Rb3AuAt2 (space group Immm, #71) was studied in r²SCAN+rVV10, where its average atomic basin volume of rubidium from Bader analysis equals 30.8 Å3, its average atomic basin volume of gold from Bader analysis equals 56.9 Å3 and its average atomic basin volume of astatine from Bader analysis equals 68.9 Å3.
Sr2IrSi3 (space group Fmmm) was studied in r2SCAN, where its Sr 4d partial density of states at the Fermi level per eV per Sr atom equals 0.22, its Ir 5d partial density of states at the Fermi level per eV per Ir atom equals 0.56 and its Si 3p partial density of states at the Fermi level per eV per Si atom equals 0.34.
Within r²SCAN+U+rVV10, C12H14MnN4O14 (space group P-1) is found to have a conduction-band effective mass 19° off the ac-plane normal of 1.1 m_0, a conduction-band effective mass at 13° from [10−1] of 3.9 m_0 and a conduction-band effective mass at 19° from [1−11] of 12 m_0.
Within HSE06, Fr2Cu3ZrF12 (space group R-3m, #166) is found to have a calculated E_g (direct) of 4.70 eV and a calculated E_g (with SOC) of 4.69 eV.
Within r2SCAN, CaRuIrSi2 (space group I-4m2, #119) is found to have an unscreened Drude ħω_p of 3.95 eV, a minimum unscreened plasma energy over polarizations of 3.70 eV, a lowest plasmon energy of 14.96 eV, a fraction of incident sunlight absorbed by an opaque specimen of 51 %, a visible light transmission (VLT) through a 10 nm film of 29 % and a spectral width of the indefinite-permittivity range of 0.00 eV.
Ba2MgZn3Sn4 (space group P-4m2, #115) was studied in r2SCAN, where its Ba 5d partial density of states at the Fermi level per eV per Ba atom equals 0.18, its Zn 3d partial density of states at the Fermi level per eV per Zn atom equals 0.008, its Sn 5s partial density of states at the Fermi level per eV per Sn atom equals 0.040 and its Sn 5p partial density of states at the Fermi level per eV per Sn atom equals 0.37.
RhZn (space group Pm-3m, #221) was studied in r2SCAN, where its average atomic basin volume of rhodium from Bader analysis equals 16.2 Å3 and its average atomic basin volume of zinc from Bader analysis equals 10.4 Å3.
LiP4N7 (space group C2/c, #15) was studied in r²SCAN shifted to the HSE06 gap, where its refractive index in the long-wavelength limit equals 1.99, its electronic dielectric constant equals 3.96, its RI at 589 nm equals 2.02, its optical birefringence (λ → ∞) equals 0.051, its birefringence at a wavelength of 589 nm equals 0.056 and its Abbe number V_d equals 47.
Within r2SCAN, Ca(AsF6)2 (calcium hexafluoroarsenate) (space group I-42d, #122) is found to have an average atomic basin volume of calcium from Bader analysis of 11.5 Å3, an average atomic basin volume of arsenic from Bader analysis of 5.0 Å3 and an average atomic basin volume of fluorine from Bader analysis of 15.1 Å3.
Na2Ca4ZrNbSi4O17F (space group P21) was studied in r2SCAN, where its 4d orbital population per Zr atom (occupied states) equals 1.7, its Zr 4d-band center vs. VBM (occupied states) equals -3.42 eV, its 4d orbital population per Nb atom (occupied states) equals 2.5, its Nb 4d-band center vs. VBM (occupied states) equals -3.18 eV, its 3p orbital population per Si atom (occupied states) equals 0.9 and its Si 3p-band center vs. VBM (occupied states) equals -3.88 eV.
Sm2Ru2O7 (space group Fd-3m) was studied in HSE06 (remark: 4f levels left out), where its calculated energy band gap equals 1.6 eV.
Within r2SCAN, HfZn3 (space group R-3m, #166) is found to have a resistivity–mean free path product along the worst axis of 18.6 ×10⁻¹⁶ Ω m².
WMoTeSe3 (space group P3m1, #156) was studied in r²SCAN+rVV10, where its 5d orbital population per W atom (occupied states) equals 5.0, its W 5d-band center vs. VBM (occupied states) equals -3.40 eV, its 4d orbital population per Mo atom (occupied states) equals 5.4, its Mo 4d-band center vs. VBM (occupied states) equals -2.82 eV, its 5s orbital population per Te atom (occupied states) equals 1.8 and its Te 5s-band center vs. VBM (occupied states) equals -11.38 eV.
Heusler Ni2HfAl (space group Fm-3m, #225) was studied in r2SCAN, where its reflectance at 450 nm equals 37 %, its reflectance at 550 nm equals 47 %, its reflectance at 633 nm equals 34 % and its reflectance at 650 nm equals 33 %.
Within r2SCAN, Y2Pt9In (space group P4/mmm, #123) is found to have a reflectance at 450 nm of 66 %, a reflectance at 550 nm of 59 %, a reflectance at 633 nm of 56 % and a reflectance at 650 nm of 55 %.
Within r²SCAN+rVV10 shifted to the HSE06 gap, K3NaNp2S6 (space group C2/m) is found to have a refractive index along c* at a wavelength of 589 nm of 2.12, a refractive index n_b at 589 nm of 2.31 and a real part of the refractive index for E ∥ a at 589 nm of 2.38.